Simulation summary

According to DFT-PBE, Ni₃B₄ (Immm, orthorhombic) has a mass per unit volume of 6.53 g cm⁻³, a signed distance to the hull of all other phases (positive above) of 151 meV per atom, a crystal binding energy relative to isolated atoms of 5.67 eV/atom and a density of states at the Fermi energy of 0.45 per eV per atom.

According to DFT-HSE06, UNbO₄(OH)₂ (Pc, monoclinic) has a calculated bandgap energy of 3.50 eV.

According to r2SCAN+U, NaFe₁₁O₁₆ (Cm, monoclinic) has a site magnetic moment (max.) of 3.93 μ_B, a magnetisation μ0M of 0.49 T and a FM stabilisation energy against the most favourable competing order of -147 meV per magnetic atom.

At the the Bethe-Salpeter equation (on r2SCAN's bands) level, KHSO4 (P1) shows a S1 exciton binding energy (BSE) of 1.662 eV, an energy of the first bright exciton relative to the lowest singlet exciton of 686 meV, a total oscillator strength per unit volume of the lowest-energy bright exciton of 0.19 per nm³, an oscillator strength f of the lowest-energy bright exciton, maximized over light polarization of 0.6 per nm³ and a ΔEST of 404.7 meV.

At the r2SCAN+rVV10 level, Ag5Fe3In2S10 (Pm) shows a volume per atom of 21.9 Å^3/atom.

At the r2SCAN+rVV10 level, SiS2OF6 (P1) shows a mass per unit volume of 2.25 g cm⁻³, a signed distance to the hull of all other phases (positive above) of 165 meV per atom and a crystal binding energy relative to isolated atoms of 4.11 eV/atom.

According to r2SCAN+rVV10, TiAsSe (P4/nmm, tetragonal) has a ΔHf of -0.88 eV/atom.

According to DFT-HSE06, Na2BeF4 (P-3m1) has a calculated Eg (direct) of 8.82 eV.

According to DFT-r2SCAN, Mn₂Ni₃P₃ (I4/mmm, tetragonal) has a mass per unit volume of 6.07 g cm⁻³, a signed distance to the hull of all other phases (positive above) of 38 meV per atom, a crystal binding energy relative to isolated atoms of 4.39 eV/atom and a density of states at the Fermi energy of 0.41 per eV per atom.

At the DFT-r2SCAN level, Rb₄TeBr₂ (I4/mmm, tetragonal) shows a ΔHf of -1.62 eV/atom.

According to r2SCAN+rVV10, CuCr₂Se₃Cl (R-3m, rhombohedral) has a volume per atom of 20.2 Å^3/atom.

According to DFT-r2SCAN, Fe₂IrTcO₈ (P-1, triclinic) has a magnetic moment per atom of 0.00 μB per atom.